Calculations on Cs substituting for Ba in BaCrS2 (P4/nmm) (1 in 8) with r²SCAN yield an energy of substitution of 2.36 eV.
With sX-LDA, we obtain for the (100) surface of Ba2HfS2Se2 (I4/mmm) (12.3 Å film) an electron affinity χ of 3.87 eV.
With PET-MAD-S 1.6 (machine-learned potential), we obtain for SrAl2Ge2 (Fmmm) (remark: doubtful: it relaxed to a cell whose proportions differ from the given one's by over 8%) a volume of 22.0 A^3/atom.
Calculations on ordered Mg0.2Zn0.8S0.8Te0.2 (R3m, #160) with OFR2 yield an electron band mass of 0.17 mₑ.
With rVV10, we obtain for RhNiP (P31m, #157) a DOS near EF (about ±0.4 eV) of 0.480 states/eV per atom.
With r²SCAN, we obtain for SnGe2 (Cmcm, #63) a DOS near EF (about ±0.4 eV) of 0.169 states/eV per atom.
With HSE06, we obtain for Co2Zn2Ga (P4/mbm) a DOS near EF (about ±0.2 eV) of 0.242 states/eV per atom.
With GGA-PBEsol, we obtain for a thin film exposing the (110) face of CrZn4 (thickness ≈ 13 Å, indexed as {210} in the underlying cubic cell, Cu substituted for the outermost Zn) a work function φ of 4.60 eV.
With r²SCAN, we obtain for the (010) surface of Lu2Te3 (Fddd, #70) (11.9 Å slab) an ionization potential of 5.25 eV.
With r²SCAN, we obtain for a Ru dopant on an In site in InSiTe3 (P-31m, #162) (1 out of 6) (remark: doubtful) a total magnetization of the cell of 0.500 μ_B and a max. atomic spin moment ms of 0.237 μ_B.
Calculations on neutral interstitial Hf in ordered HfSnS2.5Se1.5 (P3m1, #156) (48-atom supercell) with r2SCAN+D3(BJ) yield a maximum host-atom displacement of 0.130 Å.
With r2SCAN+rVV10, we obtain for the (100) surface of Rb2NiCl5 (I4mm, #107) (10.5 Å slab) a max. atomic spin moment ms of 0.882 μ_B.